DFT results

crystal, space group, case, theory, remark, result
suspended 4-cation-layer-thick TiO2 membrane cut parallel to the (101) plane of anatase (I41/amd), -, bare, PBEsol on r2SCAN+rVV10 geometries, not checked against measurements; these methods wrongly put other TiO2 phases below rutile, "relative energy with respect to the bulk rutile phase (P42/mnm) 113.0 meV per cation; E_rel of the parent bulk (ref. bulk rutile, P42/mnm) -63.4 meV per cation"
gaseous FNO, -, name: nitrosyl fluoride, ωB97X-D3(BJ), -, ZPE 0.209 eV
gaseous WOCl3(OMe2), -, name: trichloro(dimethyl ether)oxotungsten, ωB97M-V//ωB97X-D3(BJ), not checked against measurements; a ground state's spin is unsure, AEA 1.77 eV
gaseous Ni(CO)3(N2), -, name: tricarbonyl(dinitrogen)nickel, ωB97M-V//ωB97X-D3(BJ), not checked against measurements; the double hybrid and the other functionals disagree, VIE 8.02 eV
SiH3SiH2SiH2* → SiH2SiH2* + SiH3* on Ni-terminated δ-Ni2Si(100) (b < a < c), -, -, optB88-vdW//rev-vdW-DF2, not checked against measurements; an adsorbate has partly split, reaction energy at infinite separation of the adsorbed species -0.59 eV
SiO2/Si3N4 interface, -, Si atom (bonded to 1 O at 1.65 Å and 3 N at 1.65 to 1.75 Å; 1.6 Å from the defect's centre; 0.3 Å into the amorphous SiO2 from the interface) at an O vacancy (charge 0; 1.4 Å into the amorphous SiO2 from the interface) in a stack, r2SCAN ΔSCF on HSE06 geometries, atoms' shifts narrowly missed their lab check; one small model of the interface; atoms move off their sites; the frozen core made Si's shifts 12% too large in test molecules, defect-induced shift in the Si 2p binding energy of the same atom -1.01 eV
α-quartz silicon dioxide, P3_221, "complex of As replacing Si and the O self-interstitial (As_Si–O_i), charge -1", r²SCAN, such values missed their lab check, "initial-state shift in O 1s core-electron binding energy (ΔCEBE) from its perfect-crystal value, for a single atom 0.9 Å from the defect center -1.73 eV; initial-state shift in O 1s core-electron binding energy (ΔCEBE) from its perfect-crystal value, for a single atom 1.8 Å from the defect center -1.44 eV; oxygen 1s initial-state core-level shift (CLS) in binding energy with respect to the pristine crystal, for the one atom with the lower value among 2 inequivalent types 2.0 Å from the center of the defect -0.61 eV; initial-state O 1s core-level binding energy shift relative to the pristine crystal for an atom 2.0 Å from the defect center (higher value of 2 inequivalent site types at that distance) -0.46 eV; initial-state shift in O 1s core-electron binding energy (ΔCEBE) from its perfect-crystal value, for a single atom 2.7 Å from the defect center -0.91 eV; initial-state shift in O 1s core-electron binding energy (ΔCEBE) from its perfect-crystal value, for a single atom 3.0 Å from the defect center -0.82 eV"
bare copper(111), -, "reaction C2H5* + H2O → C2H6 + OH* at a full inhibitor layer of iodoethane (bound by EtI → C2H5* + I*; 2.7 per nm²), 1.48 nm² cell, gas at 10 Pa", transition-state theory on r2SCAN+rVV10, this method missed its lab check on layers' densities and losses, log10[k_des(product) (s⁻¹)] at 250 °C 11.4; log10 of the reactive sticking probability at 250 °C -7.1